[DFT-r2SCAN] argutite (germanium dioxide), Ge monovacancy (VGe), net spin 2 μB at charge -2 and 1 μB at charge -3 (remark: the carrier changes its orbital on the way; such barriers missed their lab check, and real ones can be far lower): classical capture barrier from the configuration-coordinate curves (electron capture at charge -2) = 0.51 eV, Marcus capture barrier (electron capture at charge -2) = 0.42 eV, Marcus capture barrier (hole capture at charge -3) = 0.03 eV